Task: estimate the r2SCAN result for Li migration by the vacancy mechanism in WC (P-6m2) (on W's site, paired with a vacancy of W).
Answer: lithium Bader net charge in the minimum-energy state 0.86 e, Li magnetic moment in the lowest-energy configuration 0.0 μ_B, relaxation volume in the lowest-energy state -3.1 Å^3, closest Li-C contact in the lowest-energy structure 2.22 Å and closest Li-W contact in the lowest-energy structure 2.76 Å

Task: estimate the TASK result for a Ga vacancy with added H near the interface of amorphous SiO2 on amorphous InGaZnO4 (model 2) (z = 2.4 Å into amorphous InGaZnO4, with z = 0 at interface 1) (remark: one site in one model; shallow levels aren't counted; the defect moves or rebonds away from this site; includes a wider rearrangement of the stack).
Answer: stable defect charge at EF − EV = 0, with EV that of a-InGaZnO4 2 e and q at EF = E_CBM of amorphous InGaZnO4 -2 e

Q: What does rev-vdW-DF2//r²SCAN+rVV10 give for the reaction O-Mo(NtBu)2(NMe2)* + O → O-Mo(NtBu)2(NMeCH2)* + OH (hydrogen abstraction by a radical; following O-H* + Mo(NtBu)2(NMe2)2 → O-Mo(NtBu)2(NMe2)* + HNMe2; the grafted Mo is bonded to one O of the surface) on hydroxylated α-cristobalite SiO2(101) with 4.9 single silanols per nm² (1.63 nm² surface cell) (remark: not checked against measurements)?
A: The reaction energy ΔE, separated reactants → separated products is -0.82 eV and the E(separated products, best site found) − E(separated reactants) is -0.91 eV.

Q: What does r²SCAN+rVV10 give for SiMe3(NHSiMe3) adsorbed on Ru(0001), with a full layer of H in fcc hollows (adsorbed as the whole molecule, 0.99 per square nanometre) (remark: not checked against measurements)?
A: The energy of adsorption, negative when adsorption is favorable is -0.66 eV.

Q: What does binary-encounter-Bethe (BEB) theory on Hartree-Fock orbitals with an ωB97M-V threshold give for gaseous ZrPhCl3 (name: trichloro(phenyl)zirconium) (remark: not checked against measurements; Hartree-Fock's electronic state may differ from DFT's)?
A: The Maxwellian-averaged ionization rate coefficient at an electron temperature of 2 eV is 5.6e-16 m³/s, the Maxwellian-averaged ionization rate coefficient at an electron temperature of 3 eV is 4.7e-15 m³/s, the Maxwellian-averaged ionization rate coefficient at an electron temperature of 5 eV is 3.1e-14 m³/s and the Maxwellian-averaged ionization rate coefficient at an electron temperature of 10 eV is 1.7e-13 m³/s.

Task: estimate the B2GP-PLYP-D3(BJ)//ωB97X-D3(BJ) result for the gas-phase dissociative electron attachment e⁻ + MgH(NHMe) → MgH⁻ + NHMe (remark: not checked against measurements).
Answer: 0 K thermochemical limit for the reaction 2.49 eV

Task: estimate the HSE06 result for a substitutional fluorine impurity (F_O) in an amorphous oxide of In and Ga in the atomic ratio 1:5 (site: O, original bonds: O–Ga 1.83 Å, O–Ga 1.95 Å, O–Ga 1.95 Å) (remark: a learned potential made the glass; not checked against measurements; one site in one model).
Answer: charge-state transition level (+1/-1) under the CBM -0.60 eV

Task: estimate the RPBE//rev-vdW-DF2 result for the carbon-depositing step CCHCHCCHC* → CHCCHCHC* + C* on the (111) face of iridium (remark: not checked against measurements).
Answer: surface reaction energy ΔE, each adsorbate in its own cell 0.21 eV

Q: What does r²SCAN ΔSCF give for an In atom (neighbours O at 2.12, 2.13, 2.14, 2.17, 2.28 and 2.32 Å; nearest metal In at 3.05 Å; 2.68 Å from the defect) at interstitial H (charge +1; as a hydroxyl; nearest metals In at 2.6 Å, Zn at 2.7 Å, In at 2.7 Å, Ga at 2.7 Å and In at 2.8 Å) in amorphous In-Ga-Zn oxide (In:Ga:Zn = 3:1:1) (remark: not checked against measurements; a learned potential made the glass; without the cell's charged background, about 0.2 eV higher per unit of positive charge)?
A: The EB(In 3d) − ⟨EB(In 3d, defect-free film)⟩ is 0.25 eV.

Task: estimate the ωB97M-V//ωB97X-D3(BJ) result for the gas-phase dissociative ionization e⁻ + SnH2Et2 → SnH2Et + C2H5⁺ + 2 e⁻ (remark: not checked against measurements).
Answer: 0 K thermochemical limit for the reaction 10.72 eV

Task: estimate the r²SCAN+rVV10 result for Be-doped wurtzite ZnO with Be on 8.33% of cation sites ((0001) monodomain film, in-plane biaxial strain -3%, a single quasi-random Zn44Be4O48 configuration) (remark: not checked against measurements).
Answer: elastic constant C11 228 GPa, elastic constant C12 145 GPa, elastic constant C13 132 GPa, elastic constant C33 297 GPa and elastic constant C44 34 GPa

Q: What does a collision-limit estimate on PBE0-D3(BJ) give for the gas-phase reaction SnCl3(OtBu) → SnCl2(OtBu) + Cl (remark: not checked against measurements)?
A: The common logarithm of an upper bound on the high-pressure-limit rate constant in s⁻¹ at 200 °C is -21.0, the common logarithm of an upper bound on the high-pressure-limit rate constant in s⁻¹ at 300 °C is -14.3 and the common logarithm of an upper bound on the high-pressure-limit rate constant in s⁻¹ at 400 °C is -9.6.